Simulation summary

PET-OMAD-S (machine-learned potential) predicts that ordered Sn0.5Ge0.25Si0.25O2 (#12) has a compression modulus of 220 GPa.

HSE12s gives O3-LiMoO2 a softest optical mode frequency at q = 0 (negative if unstable) of 260.7 cm-1.

WC gives ordered Cd0.5Zn0.5SnAs2 (#82) (external pressure of 3 GPa) a volume per atom of 25.3 Å^3/atom.

MACE-MPA-0 (machine-learned potential) gives MgCd3SeTe3 (Pm) a ΔH_f of -0.63 eV/atom.

LDA predicts that Sr4BrCl7 (Pm) has a conduction-band effective mass of 0.36 m0.

PBEsol predicts that AgCuAl2S2Te2 (C2) has a Voigt–Reuss–Hill shear modulus of 22.21 GPa, a VRH Young's modulus of 59.71 GPa, a VRH Poisson's ratio of 0.344, a longitudinal wave speed c_L in a polycrystal of 4.405 km s⁻¹ and a polycrystalline transverse sound velocity of 2.147 km s⁻¹.

BLYP predicts that FeMn3Ni2 (#123) (+3% (110) biaxial strain, out-of-plane dimension fixed) (remark: doubtful: the cells may be in different spin or electronic states, so their differences needn't come from the stated change) has a density of electronic states g(E) within roughly 0.2 eV on either side of the Fermi level of 1.067 states/eV per atom, a spin polarization near the Fermi level of -14.50 % and a max. atomic spin moment m_s of 3.503 μ_B.

PBEsol predicts that ordered Ga0.6In0.4As0.8Sb0.2 (#8) has a softest optical mode frequency at q = 0 (negative if unstable) of 46.51 cm-1.

r2SCANh predicts that Ba2AuO2Br (R-3m) has a theoretical minimum direct band gap of 3.324 eV.

AM05 gives LuO8Ta2Y (#5) a harmonic mean of the directional hole effective masses of 1.803 m0.

MACE-MPA-0+D3(BJ) (machine-learned potential) predicts that ordered Mg0.25Cd0.25Zn0.5Se0.25S0.75 (#8) has a volume per atom of 22.3 Å^3/atom.

r2SCAN gives InLiS2 (#160) a conduction-band effective mass of 0.21 m0.

PBEsol predicts that BIn3P4 (#115) has a Debye temperature from elastic wave velocities of 336.5 K.

PBEsol predicts that Ba2Ni2In (R-3m) (at 4 GPa) has a lattice parameter along the a axis of 4.294 Å, a c of 25.52 Å, a density of 6.197 g/cm^3, an average nearest-neighbor distance ⟨d_NN⟩ of 2.680 Å, a shortest Ni–X distance (X in the first shell) of 2.521 Å and a maximum first-shell bond length around nickel of 2.919 Å.

MACE-MPA-0 (machine-learned potential) predicts that MnSb2 (#140) has a softest optical mode frequency at q = 0 (negative if unstable) of 59.71 cm-1.

PBEsol gives AlCo2Ni2 (#12) a ΔH_f of -0.22 eV/atom.

rev-vdW-DF2 predicts that B32 AlLi (+0.75% equibiaxial strain in (110)) has a volume per atom of 16.3 Å^3/atom.

r2SCAN gives NbO4Y (#12) (remark: without LO-TO splitting) a maximum zone-center phonon frequency (no LO-TO splitting) of 847 cm-1. In the lab, NbO4Y (M fergusonite (monoclinic), C2/c) shows a highest zone-centre phonon of 815 cm⁻¹ (powder, Raman-active modes only, Raman spectroscopy).

OFR2 gives HSbSi (#160) (remark: doubtful: it includes the strain energy of another functional's geometry) a ΔH_f of 0.16 eV/atom.

r2SCAN predicts that F4InLa (#15) has a density of 4.396 g/cm^3, an average nearest-neighbor distance ⟨d_NN⟩ of 2.341 Å, a lattice parameter along the a axis of 13.97 Å, a b of 5.947 Å, a c of 6.359 Å and a conventional-cell β of 109.5 °.

HSE06 gives BiNaTe2Zr2 (#166) a volume per atom of 27.8 Å^3/atom.

MS1 predicts that CoSi (#62) has a density of electronic states g(E) within roughly 0.4 eV on either side of the Fermi level of 0.432 states/eV per atom.

PBEsol gives MgNY2 (#194) a ΔH_f of -0.89 eV/atom.

WC predicts that C5MoSi3Ti (#156) (-1% equibiaxial strain in (0001)) has a theoretical E_g of 0.00 eV.